Calculated properties

crystal; system; functional; Hf 6s character of the added electron's orbital in the geometry-optimised anion [%]; Hf 5d character of the added electron's orbital in the geometry-optimised anion [%]; added-electron orbital character not attributable to occupied free-atom shells (geometry-optimized anion) [%]; r_rms of the extra electron's orbital in the relaxed anion [Å]
gaseous HfMeF2; name: difluoro(methyl)hafnium; ωB97M-V//ωB97X-D3(BJ); 48; 43; 7; 2.2